Calculations on Zn<sub>3</sub>Hf (space group Pm-3m, No. 221) with HISS yield a C<sub>44</sub> of 86.84 GPa, a ν<sub>VRH</sub> of 0.366, a longitudinal acoustic velocity (polycrystalline average) of 3.950 km s⁻¹, a polycrystalline shear wave velocity of 1.814 km s⁻¹ and a Debye temperature from elastic wave velocities of 239.7 K.
With PET-OMat-S (machine-learned potential), we obtain for CuLa<sub>2</sub> (space group I4/mcm, No. 140) a C<sub>44</sub> of 13.71 GPa, a ν<sub>VRH</sub> of 0.369, a longitudinal acoustic velocity (polycrystalline average) of 2.808 km s⁻¹, a polycrystalline shear wave velocity of 1.278 km s⁻¹ and a Debye temperature from elastic wave velocities of 140.6 K.
With SOGGA, we obtain for ZnAuLaCa (space group F-43m, No. 216) a C<sub>44</sub> of 30.30 GPa, a ν<sub>VRH</sub> of 0.312, a longitudinal acoustic velocity (polycrystalline average) of 3.512 km s⁻¹, a polycrystalline shear wave velocity of 1.837 km s⁻¹ and a Debye temperature from elastic wave velocities of 212.0 K.
With PET-OMat-S (machine-learned potential), we obtain for Sr<sub>3</sub>Na<sub>3</sub>AsSb<sub>2</sub> (space group P-62m, No. 189) a C<sub>44</sub> of 24.06 GPa, a ν<sub>VRH</sub> of 0.209, a longitudinal acoustic velocity (polycrystalline average) of 3.902 km s⁻¹, a polycrystalline shear wave velocity of 2.366 km s⁻¹ and a Debye temperature from elastic wave velocities of 247.9 K.
Calculations on Ag2Ni5 (space group I4/mmm) with EAM (force field) yield a C<sub>44</sub> of 66.28 GPa, a ν<sub>VRH</sub> of 0.343, a longitudinal acoustic velocity (polycrystalline average) of 4.214 km s⁻¹, a polycrystalline shear wave velocity of 2.061 km s⁻¹ and a Debye temperature from elastic wave velocities of 293.8 K.
Calculations on Co<sub>4</sub>Fe<sub>3</sub>Ge (space group P4/mmm, No. 123) with PET-OMat-S (machine-learned potential) yield a C<sub>44</sub> of 120.2 GPa, a ν<sub>VRH</sub> of 0.305, a longitudinal acoustic velocity (polycrystalline average) of 5.524 km s⁻¹, a polycrystalline shear wave velocity of 2.925 km s⁻¹ and a Debye temperature from elastic wave velocities of 429.3 K.
With PET-OMAD-S (machine-learned potential), we obtain for Ag3SbTe3 (space group R3c) a C<sub>44</sub> of 14.47 GPa, a ν<sub>VRH</sub> of 0.341, a longitudinal acoustic velocity (polycrystalline average) of 2.773 km s⁻¹, a polycrystalline shear wave velocity of 1.363 km s⁻¹ and a Debye temperature from elastic wave velocities of 151.0 K.
With PET-OMat-S (machine-learned potential), we obtain for V<sub>3</sub>HfSi<sub>2</sub>C<sub>2</sub> (space group P3m1, No. 156) a C<sub>44</sub> of 159.3 GPa, a ν<sub>VRH</sub> of 0.236, a longitudinal acoustic velocity (polycrystalline average) of 7.011 km s⁻¹, a polycrystalline shear wave velocity of 4.123 km s⁻¹ and a Debye temperature from elastic wave velocities of 588.0 K.
With PET-OMAD-S+D3(BJ) (machine-learned potential), we obtain for In2GaAl3Sb6 (space group P-4m2) a C<sub>44</sub> of 32.47 GPa, a ν<sub>VRH</sub> of 0.297, a Vickers hardness predicted by an empirical model of 3.686 GPa, a longitudinal acoustic velocity (polycrystalline average) of 4.039 km s⁻¹, a polycrystalline shear wave velocity of 2.171 km s⁻¹ and a Debye temperature from elastic wave velocities of 233.1 K.
Calculations on SnZr<sub>2</sub>Ba<sub>3</sub>O<sub>9</sub> (space group P-3m1, No. 164) with rigid-ion Morse (force field) yield a C<sub>44</sub> of 107.8 GPa, a ν<sub>VRH</sub> of 0.257, a longitudinal acoustic velocity (polycrystalline average) of 6.791 km s⁻¹, a polycrystalline shear wave velocity of 3.884 km s⁻¹ and a Debye temperature from elastic wave velocities of 526.6 K.
With PET-OMAD-S (machine-learned potential), we obtain for SrRu2P2 (space group I4/mmm) a C<sub>44</sub> of 40.61 GPa, a ν<sub>VRH</sub> of 0.234, a longitudinal acoustic velocity (polycrystalline average) of 4.972 km s⁻¹, a polycrystalline shear wave velocity of 2.929 km s⁻¹ and a Debye temperature from elastic wave velocities of 370.9 K.
With PBEsol, we obtain for CuAsN<sub>2</sub> (space group I-42d, No. 122) a C<sub>44</sub> of 86.09 GPa, a ν<sub>VRH</sub> of 0.321, a longitudinal acoustic velocity (polycrystalline average) of 6.455 km s⁻¹, a polycrystalline shear wave velocity of 3.314 km s⁻¹ and a Debye temperature from elastic wave velocities of 495.3 K.
Calculations on PbCu<sub>2</sub>BeSe<sub>4</sub> (space group I-42m, No. 121) with PET-OMAD-S (machine-learned potential) yield a C<sub>44</sub> of 32.18 GPa, a ν<sub>VRH</sub> of 0.338, a longitudinal acoustic velocity (polycrystalline average) of 3.771 km s⁻¹, a polycrystalline shear wave velocity of 1.866 km s⁻¹ and a Debye temperature from elastic wave velocities of 223.7 K.
With PET-MAD-S 1.6 (machine-learned potential), we obtain for VTi<sub>3</sub>CN<sub>3</sub> (space group P4mm, No. 99) a C<sub>44</sub> of 121.7 GPa, a ν<sub>VRH</sub> of 0.249, a longitudinal acoustic velocity (polycrystalline average) of 9.219 km s⁻¹, a polycrystalline shear wave velocity of 5.327 km s⁻¹ and a Debye temperature from elastic wave velocities of 831.4 K.
Calculations on NiIrCaSi<sub>2</sub> (space group I-4m2, No. 119) with PET-OMat-S (machine-learned potential) yield a C<sub>44</sub> of 78.75 GPa, a ν<sub>VRH</sub> of 0.269, a longitudinal acoustic velocity (polycrystalline average) of 5.355 km s⁻¹, a polycrystalline shear wave velocity of 3.011 km s⁻¹ and a Debye temperature from elastic wave velocities of 394.8 K.
Calculations on Sc3Pt2Zn (space group P4/mmm) with HSE06 yield a C<sub>44</sub> of 61.85 GPa, a ν<sub>VRH</sub> of 0.288, a longitudinal acoustic velocity (polycrystalline average) of 4.561 km s⁻¹, a polycrystalline shear wave velocity of 2.489 km s⁻¹ and a Debye temperature from elastic wave velocities of 314.9 K.
With PBEsol, we obtain for SnInAu (space group F-43m, No. 216) a C<sub>44</sub> of 16.01 GPa, a ħω_p (directional average) of 6.666 eV, a directionally averaged resistivity–mean free path product of 12.63 10⁻¹⁶ Ω m², a ν<sub>VRH</sub> of 0.395, a longitudinal acoustic velocity (polycrystalline average) of 3.134 km s⁻¹ and a polycrystalline shear wave velocity of 1.305 km s⁻¹.
With PET-MAD-S 1.6 (machine-learned potential), we obtain for SrSn2 (space group P-3m1) a C<sub>44</sub> of 26.86 GPa, a ν<sub>VRH</sub> of 0.277, a longitudinal acoustic velocity (polycrystalline average) of 3.448 km s⁻¹, a polycrystalline shear wave velocity of 1.915 km s⁻¹ and a Debye temperature from elastic wave velocities of 198.5 K.
With PET-OMAD-S (machine-learned potential), we obtain for CaLaBiTe (space group R3m) a C<sub>44</sub> of 26.81 GPa, a ν<sub>VRH</sub> of 0.314, a longitudinal acoustic velocity (polycrystalline average) of 2.877 km s⁻¹, a polycrystalline shear wave velocity of 1.497 km s⁻¹ and a Debye temperature from elastic wave velocities of 154.3 K.
With MACE-MPA-0 (machine-learned potential), we obtain for RhSrP (space group P-6m2, No. 187) a C<sub>44</sub> of 31.88 GPa, a ν<sub>VRH</sub> of 0.336, a longitudinal acoustic velocity (polycrystalline average) of 4.827 km s⁻¹, a polycrystalline shear wave velocity of 2.400 km s⁻¹ and a Debye temperature from elastic wave velocities of 287.5 K.
Calculations on AlAuScLi (space group F-43m, No. 216) with rev-vdW-DF2 yield a C<sub>44</sub> of 86.02 GPa, a ν<sub>VRH</sub> of 0.244, a longitudinal acoustic velocity (polycrystalline average) of 4.968 km s⁻¹, a polycrystalline shear wave velocity of 2.889 km s⁻¹ and a Debye temperature from elastic wave velocities of 375.7 K.
With MACE-MPA-0 (machine-learned potential), we obtain for BaLi<sub>2</sub>O<sub>2</sub> (space group P-3m1, No. 164) a C<sub>44</sub> of 39.70 GPa, a ν<sub>VRH</sub> of 0.303, a longitudinal acoustic velocity (polycrystalline average) of 4.851 km s⁻¹, a polycrystalline shear wave velocity of 2.580 km s⁻¹ and a Debye temperature from elastic wave velocities of 355.3 K.
Calculations on SnAgSr (space group P6<sub>3</sub>/mmc, No. 194) with MACE-MPA-0 (machine-learned potential) yield a C<sub>44</sub> of 22.85 GPa, a ν<sub>VRH</sub> of 0.246, a longitudinal acoustic velocity (polycrystalline average) of 3.112 km s⁻¹, a polycrystalline shear wave velocity of 1.805 km s⁻¹ and a Debye temperature from elastic wave velocities of 194.6 K.
Calculations on Heusler GaFe<sub>2</sub>V with PBEsol yield a C<sub>44</sub> of 140.4 GPa, a ν<sub>VRH</sub> of 0.272, a longitudinal acoustic velocity (polycrystalline average) of 7.045 km s⁻¹, a polycrystalline shear wave velocity of 3.942 km s⁻¹ and a Debye temperature from elastic wave velocities of 583.1 K.
With PET-MAD-S 1.6 (machine-learned potential), we obtain for Ru<sub>3</sub>Ge<sub>2</sub> (space group P-3m1, No. 164) a C<sub>44</sub> of 51.59 GPa, a ν<sub>VRH</sub> of 0.360, a longitudinal acoustic velocity (polycrystalline average) of 4.926 km s⁻¹, a polycrystalline shear wave velocity of 2.303 km s⁻¹ and a Debye temperature from elastic wave velocities of 312.8 K.
With PET-OMat-S+D3(BJ) (machine-learned potential), we obtain for Ag<sub>2</sub>ZnSiTe<sub>4</sub> (space group I-42m, No. 121) a C<sub>44</sub> of 21.26 GPa, a ν<sub>VRH</sub> of 0.358, a longitudinal acoustic velocity (polycrystalline average) of 3.451 km s⁻¹, a polycrystalline shear wave velocity of 1.625 km s⁻¹ and a Debye temperature from elastic wave velocities of 176.5 K.
With PET-OMAD-S (machine-learned potential), we obtain for VCuAl2 (space group P4/mmm) a C<sub>44</sub> of 92.18 GPa, a ν<sub>VRH</sub> of 0.234, a longitudinal acoustic velocity (polycrystalline average) of 6.798 km s⁻¹, a polycrystalline shear wave velocity of 4.006 km s⁻¹ and a Debye temperature from elastic wave velocities of 556.9 K.
Calculations on ordered Cd<sub>0.4</sub>Mg<sub>0.6</sub>S<sub>0.4</sub>Te<sub>0.6</sub> (space group R3m, No. 160) with PET-OMAD-S+D3(BJ) (machine-learned potential) yield a C<sub>44</sub> of 9.17 GPa, a ν<sub>VRH</sub> of 0.381, a longitudinal acoustic velocity (polycrystalline average) of 3.799 km s⁻¹, a polycrystalline shear wave velocity of 1.665 km s⁻¹ and a Debye temperature from elastic wave velocities of 183.5 K.
Calculations on CaAlPO (space group P63mc) with PET-MAD-S 1.6+D3(BJ) (machine-learned potential) yield a C<sub>44</sub> of 51.99 GPa, a ν<sub>VRH</sub> of 0.253, a longitudinal acoustic velocity (polycrystalline average) of 7.442 km s⁻¹, a polycrystalline shear wave velocity of 4.279 km s⁻¹ and a Debye temperature from elastic wave velocities of 547.9 K.
With SevenNet-l3i5 (machine-learned potential), we obtain for ZnAuSrSi<sub>2</sub> (space group I-4m2, No. 119) a C<sub>44</sub> of 28.41 GPa, a ν<sub>VRH</sub> of 0.360, a longitudinal acoustic velocity (polycrystalline average) of 3.903 km s⁻¹, a polycrystalline shear wave velocity of 1.824 km s⁻¹ and a Debye temperature from elastic wave velocities of 226.8 K.
Calculations on Bi<sub>2</sub>Cu<sub>2</sub>LaBa (space group P-3m1, No. 164) with SevenNet-0 (machine-learned potential) yield a C<sub>44</sub> of 14.69 GPa, a ν<sub>VRH</sub> of 0.349, a longitudinal acoustic velocity (polycrystalline average) of 2.886 km s⁻¹, a polycrystalline shear wave velocity of 1.388 km s⁻¹ and a Debye temperature from elastic wave velocities of 151.6 K.
With PET-MAD-S 1.6+D3(BJ) (machine-learned potential), we obtain for SrSiAs<sub>2</sub> (space group I-42d, No. 122) a C<sub>44</sub> of 22.95 GPa, a ν<sub>VRH</sub> of 0.322, a longitudinal acoustic velocity (polycrystalline average) of 4.272 km s⁻¹, a polycrystalline shear wave velocity of 2.191 km s⁻¹ and a Debye temperature from elastic wave velocities of 250.3 K.